Computed values

Calculations on W(Ta) in B-Ta2O5 (space group C2/c) (using elemental reference phases for the atomic chemical potentials) with DFT-HSE06 (remark: a hybrid suits this metal reservoir poorly; not checked against measurements) yield a ΔH_f (E_F = E_VBM + E_g/2) of 2.38 eV, a q minimizing the formation energy E_f(q) at E_F = E_g/2 above the VBM of 1 e, a defect formation energy at the valence band maximum (q = +1) of 0.00 eV, a defect formation energy at the valence band maximum (q = 0) of 3.68 eV, a defect formation energy at the valence band maximum (q = -1) of 7.84 eV and a defect formation energy at the valence band maximum (q = -2) of 12.23 eV. Calculations on thermal ALD of CoSi2 on Si-terminated CoSi2(111) from CoCp(CO)2, then SiH3CH3 (doses: 10 Pa for 2 s then 100 Pa for 10 s, with 5 s purges) with a mean-field microkinetic model on RPBE//rev-vdW-DF2 (worse than guessing on published processes) (remark: this model missed its lab check; growth from the precursor alone may be false; the model has no sink for the precursor's carbon, so any that stays limits growth; no growth of CoSi2; that may be false, as this functional puts deposition too far uphill) yield a net Co loading per cycle at T = 100 °C of 0.00 atoms/nm², a net Si loading per cycle at T = 100 °C of 0.00 atoms/nm², a net Co loading per cycle at T = 200 °C of 0.00 atoms/nm², a net Si loading per cycle at T = 200 °C of 0.00 atoms/nm², a net Co loading per cycle at T = 300 °C of 0.00 atoms/nm² and a net Si loading per cycle at T = 300 °C of 0.00 atoms/nm². With r2SCAN+rVV10, we obtain for the etch step (*O)SiF3 + SF4(g) → *OSF3 + SiF4(g) (SF4 breaking the last Si-O back bond; once the site has reacted with 2 HF) on SiO2 (amorphous, OH surface density 4.1/nm²) (at the Si atom initially coordinated to three F at 1.56, 1.57 and 1.57 Å and one O at 1.60 Å, breaking the 1.60 Å bond, 1.45 nm² supercell) (remark: one patch of a glass that a learned potential made; one site of one small amorphous model; the surface is metastable, as it has a lower form) a product O-S bond length (new bond) of 1.67 Å. With DFT-PBEsol, we obtain for RP-phase Sr3Ti2O7 ((001) film clamped to the lattice of LaNiO3, space group Ccce) (remark: not checked against measurements) a lowest Γ-point optical phonon frequency (24-atom cell, no LO-TO splitting) of 89 1/cm and a maximum optical phonon frequency at Γ (24-atom cell, LO–TO splitting neglected) of 857 1/cm. Calculations on a Zn atom (bonded to 3 O; to 4 O without the defect; 1.66 Å from the defect) at an O vacancy (charge 0; the missing O was bonded to 1 In and 3 Zn; nearest metals Zn at 1.7 Å, Zn at 1.8 Å, Zn at 2.1 Å, In at 2.2 Å and Zn at 2.9 Å) in amorphous indium zinc oxide with an atomic In:Zn ratio of 1:5 with DFT-r2SCAN (remark: not checked against measurements; a learned potential made the glass; it may ionize in a larger cell; with the core hole its sign may differ) yield an initial-state chemical shift of the Zn 1s binding energy from its mean in the defect-free film of 0.62 eV and an initial-state chemical shift of the Zn 1s XPS binding energy from the same atom's defect-free value of 0.73 eV. Calculations on AlN(10-10), with one F on each top Al and one H on each top N, after adsorbing 2.2 HF per nm² (0.93 nm² cell) with r2SCAN+rVV10 (remark: a rebuilt layer, which a real surface needn't reach) yield a q_N from Bader analysis before modification, averaged over surface N that will bond to 1 added H of -2.50 e, a mean net atomic charge (Bader) after modification, surface N with 1 added H neighbours of -2.09 e, a mean d(N–Al) of intact back bonds, pre-modification, surface N receiving 1 added H of 1.881 Å and a mean N–Al back-bond length after modification, intact back bonds of surface N bonded to 1 added H of 1.887 Å. Calculations on gas-phase dissociative attachment (e + RhCl(NH2) → NH2 + RhCl⁻) with PBE0-D3(BJ)//ωB97X-D3(BJ) (remark: not checked against measurements; a ground state's spin is unsure) yield a thermodynamic threshold (T = 0 K) of 0.93 eV. Calculations on a pair of neutral N and Bi atoms in vacuum (lowest-energy state found, with respect to the isolated atoms) with scalar-relativistic r2SCAN (remark: not checked against measurements; lacks spin-orbit coupling, which matters here) yield an interaction energy at a separation of 0.8 Å of 193.5 eV, an interaction energy at a separation of 0.9 Å of 121.7 eV, an interaction energy at a separation of 1 Å of 77.52 eV, an interaction energy at a separation of 1.1 Å of 48.58 eV, an interaction energy at a separation of 1.2 Å of 29.03 eV and an interaction energy at a separation of 1.3 Å of 16.28 eV.